## solid Au(CNtBu)(CF3) (CF3 has SMILES F[C-](F)F), molecular crystal, space group P21/c, 8 formula units per primitive cell, an ordered model of a disordered crystal
rev-vdW-DF2 results
remark: the crystal's structure is less sure, from a coarse mesh
mean bond length ⟨d(Au–C)⟩: 2.014 Å
shortest F···H contact between neighbouring molecules: 2.50 Å
shortest F···C contact between neighbouring molecules: 3.20 Å
shortest C···H contact between neighbouring molecules: 3.02 Å
smallest intermolecular Au–Au separation: 3.14 Å